First-principles data

r²SCAN run on Sc4HfN5 (R-3m) finished: total magnetic moment per atom = 0.0 μB per atom